With transition-state theory on rev-vdW-DF2//r2SCAN+rVV10, we obtain for the reaction [C5H7O2]* + Hf(MeCp)2Me2 → Me* + [C5H7O2]Hf(MeCp)2Me* (Hf(MeCp)2Me2 = dimethylbis(methylcyclopentadienyl)hafnium) at a full inhibitor layer of acetylacetone (enol) (bound by Hacac + OH* → C5H7O2* + H2O; 3.3 per nm²), less one molecule per cell, on amorphous HfO2 with 6.7 OH per nm² (1.19 nm² cell, gas at 10 Pa) (remark: not checked against measurements; an unconfirmed saddle; one patch of a glass that a learned potential made; the product can fall back, so it assumes a further step that takes 1 s; with estimated vibrations) a log₁₀ of the net reaction rate per surface site (s⁻¹) at 150 °C, side reactions ignored of -22.4, a log₁₀ of the net reaction rate per surface site (s⁻¹) at 250 °C, side reactions ignored of -21.0 and a log₁₀ of the net reaction rate per surface site (s⁻¹) at 350 °C, side reactions ignored of -20.3.
Calculations on the reaction [C4H11O3Si]H* + Ru(EtCp)2 → [C4H11O3Si]Ru(EtCp)* + EtCpH (Ru(EtCp)2 = bis(ethylcyclopentadienyl)ruthenium) at a full inhibitor layer of butyltrihydroxysilane (bound by Si(nBu)(OH)3 → SiC4H11O3* + ½ H2; 5.1 per nm²) on clean ruthenium (0001) surface (lateral cell area 1.57 nm², under 10 Pa of gas) with transition-state theory on rev-vdW-DF2//r2SCAN+rVV10 (remark: not checked against measurements; from a constrained structure, not a true saddle; with estimated vibrations) yield a log10 of the first-order rate constant for reaction of the adsorbed species, in s⁻¹, at 250 °C of -34.3.
Calculations on the reaction [C3H3N2]* + Ru(tmm)(CO)3 → [C3H3N2]Ru(tmm)(CO)2* + CO (Ru(tmm)(CO)3 = tricarbonyl(trimethylenemethane)ruthenium) at a full inhibitor layer of imidazole (bound by imidazole → C3H3N2* + ½ H2; 3.9 per nm²), less one molecule per cell, on bare TiN(100) (1.78 nm² cell, gas at 10 Pa) with transition-state theory on rev-vdW-DF2//r2SCAN+rVV10 (remark: not checked against measurements; an unconfirmed saddle; with estimated vibrations) yield a log₁₀ of the net reaction rate per surface site (s⁻¹) at 150 °C, side reactions ignored of -5.2, a log₁₀ of the net reaction rate per surface site (s⁻¹) at 250 °C, side reactions ignored of -4.7 and a log₁₀ of the net reaction rate per surface site (s⁻¹) at 350 °C, side reactions ignored of -4.3.
With transition-state theory on rev-vdW-DF2//r2SCAN+rVV10, we obtain for the reaction CoCp(CO)2 → Co(CO)2* + C5H5* (CoCp(CO)2 = dicarbonyl(cyclopentadienyl)cobalt) at a full inhibitor layer of butanethiol (bound by BuSH → C4H9S* + ½ H2; 6.1 per nm²) on clean copper (111) surface (lateral cell area 1.48 nm², under 10 Pa of gas) (remark: not checked against measurements; a structure isn't fully relaxed; from a constrained structure, not a true saddle; the final products' energy is unknown; the inhibitors move aside, over an unknown barrier; with estimated vibrations) a log₁₀ of the net reaction rate per surface site (s⁻¹) at 150 °C, side reactions ignored of -75.1, a log₁₀ of the net reaction rate per surface site (s⁻¹) at 250 °C, side reactions ignored of -60.9 and a log₁₀ of the net reaction rate per surface site (s⁻¹) at 350 °C, side reactions ignored of -51.2.
Calculations on the reaction N-H* + Ru(EtCp)2 → N-Ru(EtCp)* + EtCpH (Ru(EtCp)2 = bis(ethylcyclopentadienyl)ruthenium) at a full inhibitor layer of 1,2-ethanedithiol (bound by ethanedithiol + NH2* → C2H5S2* + NH3; 3.4 per nm²) on amorphous Si₃N₄ with 4.3 NH₂ and 4.3 NH per 100 Å² of surface (1.16 nm² supercell) with r2SCAN+rVV10 (remark: not checked against measurements; an unconfirmed saddle; its edge-sharing tetrahedra may be unusually reactive; one patch of a glass that a learned potential made; the reference layer relaxed to a lower form; the slab has a lower form) yield a transition-state energy referenced to the reactants at infinite separation of 2.71 eV and a shift of the transition-state energy by the inhibitor, inhibited less uninhibited surface, each at its best site of 1.10 eV.
With transition-state theory on optB88-vdW//r2SCAN+rVV10, we obtain for the reaction [C5H14NSi]* + Y(MeCp)3 → MeCp* + [C5H14NSi]Y(MeCp)2* (Y(MeCp)3 = tris(methylcyclopentadienyl)yttrium) at a full inhibitor layer of (dimethylamino)trimethylsilane (bound by SiMe3(NMe2) → SiC5H14N* + ½ H2; 2.0 per nm²) on bare W(110) (1.48 nm² cell, gas at 10 Pa) (remark: not checked against measurements; from a constrained structure, not a true saddle; with estimated vibrations) a log10 of the first-order rate constant for reaction of the adsorbed species, in s⁻¹, at 250 °C of -5.9.
Calculations on the reaction Si-H* + Hf(NEtMe)4 → Si-Hf(NEtMe)3* + HNEtMe (Hf(NEtMe)4 = tetrakis(ethylmethylamido)hafnium) on α-cristobalite SiO₂(101) slab with 4.9 Si-H terminations per nm² of surface (lateral cell area 1.63 nm², under 10 Pa of gas) with transition-state theory on ωB97M-V//r2SCAN+rVV10 (remark: r2SCAN+rVV10 missed its lab check on sticking probabilities; with estimated vibrations) yield a log₁₀ of the net reaction rate per surface site (s⁻¹) at 150 °C, side reactions ignored of -14.5, a log₁₀ of the net reaction rate per surface site (s⁻¹) at 250 °C, side reactions ignored of -12.9, a log₁₀ of the net reaction rate per surface site (s⁻¹) at 350 °C, side reactions ignored of -11.8 and a log₁₀ of the net reaction rate per surface site (s⁻¹) at 450 °C, side reactions ignored of -11.0.
With transition-state theory on r2SCAN+rVV10, we obtain for HfCl4 adsorbed on a full inhibitor layer of trimethoxy(propyl)silane (bound by Si(nPr)(OMe)3 + H* → SiC5H13O2* + CH4O; 2.0 per nm²) on a-WO₃ with 4.1 OH/nm² (W native oxide model) (lateral cell area 1.46 nm², under 10 Pa of gas) (remark: not checked against measurements; one patch of a glass that a learned potential made; with estimated vibrations) a log10 θ_mol,eq (fractional, non-reactive) at 250 °C of -4.9.
Calculations on MoF6 adsorbed on θ-TaN(0001) surface with NH at full coverage in place of the next N layer (0.89 nm² supercell) with transition-state theory on optB88-vdW//r2SCAN+rVV10 (remark: not checked against measurements; includes a rearrangement of the surface; its electronic state is in doubt) yield an Arrhenius E_a for molecular desorption at 250 °C of 1.35 eV, a log10 of the rate coefficient for molecular desorption in s⁻¹ at 150 °C of 0.4, a log10 of the rate coefficient for molecular desorption in s⁻¹ at 250 °C of 3.5, a log10 of the rate coefficient for molecular desorption in s⁻¹ at 350 °C of 5.6 and a log10 of the rate coefficient for molecular desorption in s⁻¹ at 450 °C of 7.1.
Calculations on the reaction O-H* + Mo(C6H6)2 → O-Mo(C6H6)(C6H6·H)* on amorphous TiO2 with 4.1 OH per nm² (1.46 nm² cell, gas at 10 Pa) with transition-state theory on rev-vdW-DF2//r2SCAN+rVV10 (remark: this method missed its lab check on sticking probabilities; a lower path may exist; an electron probably moves on adsorption; one patch of a glass that a learned potential made; the adsorbed molecule is an ion; the path was followed in a higher electronic state; with estimated vibrations) yield a log10 of the first-order rate constant for reaction of the adsorbed species, in s⁻¹, at 250 °C of -2.1.
Calculations on the reaction Si-H* + Ru(tmm)(CO)3 → Si-Ru(CO)3(tmm·H)* (Ru(tmm)(CO)3 = tricarbonyl(trimethylenemethane)ruthenium) on H/Si(100)-(2×1) at one H per dimer atom (lateral cell area 1.18 nm², under 10 Pa of gas) with transition-state theory on rev-vdW-DF2//r2SCAN+rVV10 (remark: this method missed its lab check on sticking probabilities; from a constrained structure, not a true saddle; with estimated vibrations) yield a log₁₀ of the net reaction rate per surface site (s⁻¹) at 350 °C, side reactions ignored of -8.8 and a log₁₀ of the net reaction rate per surface site (s⁻¹) at 450 °C, side reactions ignored of -7.5.